Simulation summary

[GGA-PBEsol] (010) Ba3Sc2Bi4 surface in C2/m, no. 12, d_slab = 9.9 Å: electron affinity (EA) = 3.19 eV